Calculated properties

With rev-vdW-DF2, we obtain for solid Ru(C20H28) (C20H28 has SMILES CC(C)(C)C([c-]1cccc1)C([c-]1cccc1)C(C)(C)C) (Pbca molecular crystal, 8 f.u. per primitive cell) (remark: this method missed its lab check on differences between like compounds; this functional's sublimation energies depend on the pseudopotentials) a magnitude of the static lattice energy (vibrations neglected) of 128.1 kJ/mol, a Δ_subH at 298 K (approximated by static Δ_subE − 2RT) of 123.2 kJ/mol, a crystal dissociation energy into unrelaxed monomers of 130.0 kJ/mol and a negative of the intramolecular strain energy in the crystal of -1.9 kJ/mol. With r2SCAN+rVV10//rev-vdW-DF2, we obtain for solid Ga(C8H11N2)2(Me) (C8H11N2 has SMILES CC(C)N=Cc1ccc[n-]1) (molecular crystal, space group P21/c, 8 formula units per primitive cell, hypothetical packing copied from the Al analogue) (remark: the same calculation in rev-vdW-DF2 missed its lab check on differences between like compounds) a magnitude of the static lattice energy (vibrations neglected) of 139.1 kJ/mol and a Δ_subH at 298 K (approximated by static Δ_subE − 2RT) of 134.1 kJ/mol. Calculations on Fe₃(CO)₉S₂ in solid form (molecular crystal, SG P1̄, 2 f.u./primitive cell) with rev-vdW-DF2 (remark: this method missed its lab check on differences between like compounds; this functional's sublimation energies depend on the pseudopotentials) yield a magnitude of the static lattice energy (vibrations neglected) of 109.7 kJ/mol, an enthalpy of sublimation at 298 K of 105.0 kJ/mol, a crystal dissociation energy into unrelaxed monomers of 113.2 kJ/mol and a negative of the intramolecular strain energy in the crystal of -3.5 kJ/mol. Calculations on Al(acac)3(s) (molecular crystal, SG P21/c, 12 f.u./primitive cell) with r2SCAN+rVV10//rev-vdW-DF2 (remark: the same calculation in rev-vdW-DF2 missed its lab check on differences between like compounds) yield a magnitude of the static lattice energy (vibrations neglected) of 148.2 kJ/mol and a Δ_subH at 298 K (approximated by static Δ_subE − 2RT) of 143.2 kJ/mol. Calculations on solid Y(C12H22NO2)3 (C12H22NO2 has SMILES CCC(C=C([O-])C(C)(C)C)=NCCOC) (hypothetical molecular crystal isostructural with its erbium counterpart, space group P21/c, 4 formula units per primitive cell) with r2SCAN+rVV10//rev-vdW-DF2 (remark: the same calculation in rev-vdW-DF2 missed its lab check on differences between like compounds) yield a magnitude of the static lattice energy (vibrations neglected) of 200.4 kJ/mol and a Δ_subH at 298 K (approximated by static Δ_subE − 2RT) of 195.5 kJ/mol. With PBE0-D4//rev-vdW-DF2, we obtain for solid Fe(C6H4N)(C5H5) (C6H4N has SMILES [N-]=C=C1C=CC=C1) (crystal of discrete molecules, P212121, 4 f.u. per primitive cell) (remark: the same calculation in rev-vdW-DF2 missed its lab check on differences between like compounds) a magnitude of the static lattice energy (vibrations neglected) of 92.9 kJ/mol, an enthalpy of sublimation at 298 K of 87.2 kJ/mol and a static sublimation energy (D4 dispersion term only) of 84.6 kJ/mol.